Simulation summary

We ran HSE06 hybrid DFT on copper at the zinc position (Cu(Zn)) in Pd3ZnO6 (space group Cmmm) (1 out of 4) and found that its calculated widest DOS gap near the Fermi level E_F is 0.988 eV, its calculated E_gap (HOMO-LUMO) is 0.988 eV, its net spin magnetic moment per cell is 1 Bohr magnetons and its largest local magnetic moment (spin contribution) is 0.770 Bohr magnetons.